First-principles data

Formula & Space group & System & Functional & Remark & Mean density of states in a window of roughly ±0.2 eV centred on E$_{F}$ [states/eV per atom] \\
\hline
InAgS$_{2}$ & No. 31 & - & DFT (PBEsol) & - & 0.063 \\
Pd2AuCu3 & P4/mmm & (110) surface, 6.4 Å film & hybrid DFT (HSE06) & - & 0.207 \\
Nb$_{3}$N$_{2}$ & No. 167 & - & mBEEF & - & 0.499 \\
Ga$_{5}$Ba(10-10) & No. 191 & 7.9 Å thick & BEEF-vdW & doubtful & 0.310 \\
CoMn$_{3}$(0001) & No. 194 & 3.9 Å thick & DFT (PBEsol) & - & 1.425 \\
VCu$_{2}$S$_{4}$ & No. 111 & two-dimensional structure, layer number N = 1 & optB86b-vdW & - & 0.952 \\
Ni$_{2}$SrSi(100) & No. 59 & 4.0 Å thick & SG4 & - & 0.434 \\
Zr2Ni7 & C2/m & (001) surface, 11.9 Å film & DFT (PBEsol) & - & 1.107 \\